Crystal & Space group & System & Method & Remark & Result \\
\hline
Ta(NMe2)5 adsorbed on bare Ge(100), with buckled dimers (p(2×2)) & - & molecularly adsorbed at 0.78 per nm² & HSE06-D3//r2SCAN+rVV10 & the same calculation in r2SCAN+rVV10 missed its lab check; partly dissociated, with a bond stretched by over 18%; at best metastable, as a reacted form is lower in r2SCAN+rVV10 & binding energy to the surface (negative if bound) -1.69 eV \\
amorphous In-Ga mixed oxide with a molar In-to-Ga ratio of 3:1 & - & O atom (bonded to 4 In at 2.16 to 2.27 Å), non-defective cell, melt-quench realization 1 & r²SCAN & such values missed their lab check; a learned potential made the glass; the sign means little, as η is near 1 & C_Q (e²qQ/h) of ¹⁷O 1.25 MHz; EFG tensor asymmetry 0.92 \\
the second intermediate in the aqueous cleavage of the Si-N bond of Si(NH2)3-NHSi(CH3)3 (a cluster model of SiCN) by HF with H3O⁺ & - & 3 further explicit waters, etchant at 1 mol/L, its parts already together, associative path; at this point: adduct & ωB97M-V/SMD//B3LYP-D4 & - & Wiberg bond order (WBO) of the silicon–nitrogen bond to the leaving group 0.71; IAO charge on the central Si atom 1.75 e; q$_{IAO}$(leaving N) -1.18 e \\
gas-phase reaction e + MoHF$_3$ → MoF$_3$ + H⁺ + 2e & - & - & B2GP-PLYP-D3(BJ)//ωB97X-D3(BJ) & not checked against measurements & thermochemical threshold at 0 K 15.96 eV \\
amorphous Si$_3$N$_4$ surface with 4.3 NH$_2$ nm⁻² and 4.3 NH nm⁻² & - & reaction N-H* + HfCp2Me2 → N-Hf(C5H5)2Me* + CH4 (HfCp2Me2 = bis(cyclopentadienyl)dimethylhafnium) at a full inhibitor layer of acetic acid (bound by AcOH + NH2* → C2H3O2* + NH3; 4.3 per nm²), less one molecule per cell,, 1.16 nm² supercell, gas pressure 10 Pa & transition-state theory on ωB97M-V//r2SCAN+rVV10 & not checked against measurements; its edge-sharing tetrahedra may be unusually reactive; one patch of a glass that a learned potential made; the slab has a lower form; with estimated vibrations & activation energy of the reaction from the adsorbed state, from the local Arrhenius slope at 250 °C 1.58 eV; log10 of the rate constant from the adsorbed state in s⁻¹ at 250 °C -4.7; lg(k$_{rev}$/s⁻¹), T = 250 °C -11.0; log10 of the rate coefficient for desorption of the gaseous product in s⁻¹ at 250 °C 12.9; log10 of the reactive sticking coefficient at 250 °C -13.4 \\
vacant Si site near the interface between a SiO$_2$ overlayer and Si$_{0.75}$Ge$_{0.25}$(001) constrained to the in-plane lattice of Si & - & 8.9 Å into Si$_{0.75}$Ge$_{0.25}$ from interface 2, local environment 1 Ge + 3 Si & r²SCAN & one site in one model; shallow levels aren't counted; a nearby site is lower; a lower state of another sort isn't counted & lowest-energy charge state with the Fermi level at the Si$_{0.75}$Ge$_{0.25}$ valence band edge 0.00 e; stable charge state at the CBM of Si$_{0.75}$Ge$_{0.25}$ -2 e \\
the gas-phase protolysis MoO2Br2 + HI → MoO2BrI + HBr & - & - & ωB97M-V//ωB97X-D3(BJ) & - & Eckart transmission coefficient for the highest-energy transition state at 100 °C 1.2; Eckart transmission coefficient for the highest-energy transition state at 200 °C 1.1; Eckart transmission coefficient for the highest-energy transition state at 300 °C 1.1; Eckart transmission coefficient for the highest-energy transition state at 400 °C 1.1 \\
electron-impact fragmentation of GaHBr$_2$ gas into the cation GaBr$_2$⁺ and the atomic anion H⁻ & - & - & CCSD(T)//ωB97X-D3(BJ) & not checked against measurements & thermochemical threshold at 0 K 10.30 eV \\
hydroxyl-covered monoclinic HfO$_2$($\bar{1}$11) with OH densities of 2.3 nm⁻² (terminal) and 2.3 nm⁻² (bridging) & - & surface Hf atom (bonded to 6 O, and to O of the adsorbate; 1.6 Å below the adsorbate-free surface's top heavy atom) beside the adsorbed product of the step O-Hf(C5H5)(NMe2)2* + H2O → O-Hf(C5H5)(NMe2)(OH)* + HNMe2 (earlier: HfCp(NMe2)3 binds at O-H and loses NMe2 as HNMe2), surface coverage 0.76 nm⁻² & PBEsol ΔSCF on r2SCAN+rVV10 geometries & its lab check passed, but had no case like this; the product may have lower forms; less sure for a transition metal in a compound & ΔE$_B$(Hf 4f7/2) relative to the substrate line 0.16 eV \\
gas-phase DEA pathway from V(NH$_2$)$_4$ to the fragment anion NH$_2$⁻ and its neutral counterpart V(NH$_2$)$_3$ & - & - & CCSD(T)//ωB97X-D3(BJ) & not checked against measurements; some of this molecule's thresholds have a large triples correction & thermochemical threshold at 0 K 2.73 eV \\
aqueous Si–O hydrolysis (cluster: SiF$_3$-OSi(OH)$_3$, model for: SiO$_2$, reagent: H2O, assisting species: H$_3$PO$_4$) & - & 3 additional explicit H₂O, etchant at 1 mol L⁻¹, associative reaction path & ωB97M-V/SMD//B3LYP-D4 & this method missed its lab check; the change with temperature is unreliable & overall free-energy barrier ΔG‡ (80 °C, largest climb from the reactants or any earlier minimum) 52.5 kJ mol⁻¹; common logarithm of the transition-state theory (TST) rate per bond per second in 1 molar etchant at 80 °C 5.1; overall free-energy barrier ΔG‡ (160 °C, largest climb from the reactants or any earlier minimum) 70.9 kJ mol⁻¹; common logarithm of the transition-state theory (TST) rate per bond per second in 1 molar etchant at 160 °C 4.4 \\
Mo & Im$\bar{3}$m & pair of substitutional titanium (replacing molybdenum) and interstitial hydrogen atoms, supercell of 108 sites, pair distance 3.61 Å, 1 shared host neighbour, H with 4 neighbouring Mo & r²SCAN & - & d$_{min}$(H-Mo) 1.83 angstrom \\